Calculated properties

mBJ gives CsAgCdSe2 (I-4m2) (on the lattice of CsAgCdTe2) a median energy of optical excitations of 5.845 eV.